DFT results

Crystal	Symmetry	Method	Remark	Alloy formation enthalpy from the P4/mmm parent compounds Ba5Bi2O2 and Ca5Bi2O2 [meV/atom]
Ba2Ca3Bi2O2	P-4m2, #115	DFT-PBEsol	doubtful: the cell and its end members may not have kept one structure	55.51